crystal; space group; functional; remark; result
tetragonal Pd2CuIn; P4/mmm, #123; PET-OMat-S (machine-learned potential); without LO-TO splitting; top optical phonon 196 cm⁻¹
orthorhombic CoBiTe; Pmn21, #31; PET-OMat-S (machine-learned potential); -; lowest optical phonon at the zone centre (negative if imaginary) 77.54 cm⁻¹
Nb2Co5Rh; I4/mmm; DFT-r2SCAN; -; "density of states within about 0.4 eV of the Fermi level 0.815 states/eV per atom; highest zone-centre vibration of the computed cell 290.5 cm⁻¹; energy of mixing from NbRh3 and NbCo3 in the Pm-3m structure 26.99 meV/atom"
hexagonal Ta2CB; P-6m2, #187; r2SCAN+D3(BJ); -; energy of formation -0.43 eV per atom
orthorhombic Na4Be4AsP3; Imm2, #44; DFT-PBEsol; -; lowest optical phonon at the zone centre (negative if imaginary) 88.52 cm⁻¹
Ti2W2Ru; I4/mmm; DFT-PBEsol; -; "elastic constant C33 394.1 GPa; elastic constant C44 89.45 GPa; Poisson's ratio (Hill average) 0.302; longitudinal speed of sound in a polycrystal 5.488 km/s; transverse speed of sound in a polycrystal 2.924 km/s; elastic Debye temperature 394.4 K"
cubic Cs3NaSe; Pm-3m, #221; mBJ; -; calculated band gap 0.60 eV
cubic Hf3Sn; Pm-3n, #223; DFT-PBEsol; without LO-TO splitting; top optical phonon 207 cm⁻¹